Simulation summary

According to AM05, ScNbO4 (space group Cmmm) (sheared by +3.6% between the [100] and [001] axes) has a hole effective mass mh* harmonically averaged over directions of 2.205 mₑ, a strain energy of 5.747 meV atom⁻¹ and a tangential stress of 4.264 GPa.